DFT results

In₃Mg₅N₄ in #164, spin-paired calculation by r²SCAN -> formation enthalpy -0.5 eV per atom